{"formula": "Na4FeO2F3", "sg": "P21/m", "xc": "r²SCAN+U", "heat of formation [eV atom⁻¹]": -2.5}